Compound  Space group  System  Functional  Result
F6NiRh  R-3  substitutional Mg impurity at the Ni site, 1 in 4  r2SCAN+rVV10  net spin magnetic moment per cell 10 Bohr magnetons; maximum site-projected spin moment 1.807 Bohr magnetons
Mg2Rh3In  Cmmm  neutral Mg-on-Rh antisite (next to 2 In and 6 Mg), 54-atom cell  DFT (PBEsol)  electronic DOS in a window of about ±0.4 eV centered on the Fermi energy 0.431 states/eV per atom
MoN2W2Zr  P4mm  (110) surface, 4.3 Å film  PET-MAD-S 1.6 (machine-learned potential)  E_surf 1.90 J m⁻²
Al3Fe2Si  Fd-3m  -  r2SCAN-L  electronic DOS in a window of about ±0.4 eV centered on the Fermi energy 0.573 states/eV per atom